Computed values

1. barium palladium germanide Ba4Pd3Ge [Pmm2]: r2SCAN meta-GGA (remark: metallic, and in good metals electrons carry most of the heat) Pugh's ratio B/G 3.02, compressional wave velocity 2.63 km/s, v_t 1.26 km/s, Debye velocity 1.42 km/s, Debye characteristic temperature 133 K, κ_min 0.29 W/mK
2. C12H12FN5O3 [P-1]: r²SCAN+rVV10 shifted to the HSE06 gap direct absorption onset at α = 1 μm⁻¹ 4.52 eV, calculated E_onset − E_g 0.05 eV, direct absorption onset at α = 10 μm⁻¹ 4.55 eV, α_dir(589 nm) 0.00 per μm, limiting efficiency of a 0.5-micrometre-thick solar cell based on the direct absorption spectrum 0.0 %
3. Ti4AlGe6Si [I-4m2]: r2SCAN meta-GGA unscreened intraband plasma energy 2.29 eV, lowest principal unscreened plasma frequency 1.35 eV, energy of the lowest-lying plasmon 18.27 eV, solar absorptance α_s (opaque) 45 %, luminous transmittance of a 10 nm thick film 17 %, width of the hyperbolic region 0.00 eV
4. C6H2Ag2N2O4 [P43]: r²SCAN+rVV10 electron DOS effective mass 5.6 m₀, 300 K effective density of conduction-band states N_C 3.3e+20 cm⁻³, E_CB2 − E_CB1 0.00 eV, m_h 4.2 m₀, density-of-states mass m_d* for holes 3.7 m₀, effective valence band density of states (300 K) 1.8e+20 cm⁻³
5. MoSe4Cl [P-1]: HSE06 hybrid DFT calculated smallest direct gap 2.13 eV, calculated band gap with SOC 1.79 eV
6. HgIn2PaBr6 [C2]: HSE06 hybrid DFT calculated smallest direct gap 0.60 eV
7. LiTlSn2Br6 [R3]: r²SCAN+rVV10 per-atom electron population of the occupied Tl(6s) states 2.0, occupied Tl 6s band center relative to the valence band maximum -4.62 eV, per-atom electron population of the occupied Tl(6p) states 0.8, per-atom electron population of the occupied Sn(5s) states 1.9, occupied Sn 5s band center relative to the valence band maximum -5.58 eV, per-atom electron population of the occupied Sn(5p) states 1.5
8. actinium zinc silicide Ac2Zn6Si3 [P-62m]: r2SCAN meta-GGA mean net atomic charge of Ac from Bader analysis 1.57 e, mean net atomic charge of Zn from Bader analysis -0.03 e, mean net atomic charge of Si from Bader analysis -0.99 e
9. ScRhPtIn intermetallic [I-4m2]: r2SCAN meta-GGA real part of the dielectric function at 633 nm -0.30, imaginary part of the dielectric constant at a wavelength of 633 nm 19
10. CsRb(BF4)2 [R-3m]: r2SCAN meta-GGA energy above the convex hull 4 meV/atom, cohesion energy 4.99 eV/atom, crystallographic density D_x 3.25 g cm⁻³
11. copper palladium telluride CuPd5Te8 [F-43m]: r²SCAN+rVV10 average Bader volume of Cu 17.2 Å3, average Bader volume of Pd 19.1 Å3, average Bader volume of Te 29.4 Å3
12. RbCdInBi2 intermetallic [I-4m2]: r²SCAN+rVV10 formation enthalpy -0.29 eV/atom
13. molybdenum ruthenium phosphide MoRu3P2 [Pmc21]: r2SCAN meta-GGA N(E_F) 0.34 per eV per atom
14. CaLaMg2Au4 intermetallic [P4/mmm]: r2SCAN meta-GGA N(E_F) 0.58 per eV per atom
15. NbRh5Ga4 intermetallic [P4/mmm]: r2SCAN meta-GGA mean imaginary dielectric constant ε₂ due to interband transitions at wavelengths of 800 to 2500 nm 28
16. potassium sodium hydride K5NaH6 [C2/m]: r2SCAN meta-GGA average Bader volume of K 23.5 Å3, average Bader volume of Na 11.6 Å3, average Bader volume of H 20.7 Å3
17. Tm3CuSiS7 [P63]: r²SCAN shifted to the HSE06 gap (remark: 4f levels left out) direct absorption onset at α = 1 μm⁻¹ 3.41 eV, calculated E_onset − E_g 0.46 eV, direct absorption onset at α = 10 μm⁻¹ 3.91 eV, α_dir(589 nm) 0.00 per μm, limiting efficiency of a 0.5-micrometre-thick solar cell based on the direct absorption spectrum 1.7 %
18. ZrPd2Bi intermetallic [P4/mmm]: r2SCAN meta-GGA L* value 75, CIELAB a* 2, b* -1, chroma (C*_ab) 2
19. erbium uranium oxide Er2UO6 [Immm]: r2SCAN meta-GGA effective mass of electrons along the crystallographic a axis 1.2 m₀, electron effective mass along the b axis 22 m₀
20. La4Ag3Au [Pmm2]: r2SCAN meta-GGA N(E_F) 0.70 per eV per atom
21. TiRhPtZn intermetallic [I-4m2]: r2SCAN meta-GGA L* value 78, CIELAB a* 0.00, b* 2, chroma (C*_ab) 2
22. magnesium iridium oxide MgIrO4 [P21/c]: HSE06 hybrid DFT calculated energy band gap 0.85 eV
23. FeNi2Pt6 intermetallic [Fmmm]: r2SCAN meta-GGA shortest Fe–Pt bond length 2.61 Å, shortest Ni–Pt bond length 2.61 Å
24. MnS3O9 [Cc]: r²SCAN+U G 8.2 GPa, elastic modulus 21.3 GPa, Poisson's ratio σ 0.30, crystallographic density D_x 2.57 g cm⁻³, bulk modulus (K) 13.3 GPa, elastic anisotropy index Aᵁ 4.7